Computed values

1. a-InGaZnO₄ obtained at a quenching rate of 3 K ps⁻¹, Zn atom (bonded to 4 O at 1.96 to 2.12 Å), sample 3, generated by quenching, no defect introduced: r²SCAN with semicore states (remark: such values missed their lab check; a learned potential made the glass) quadrupole coupling C_Q of ⁶⁷Zn 27.0 MHz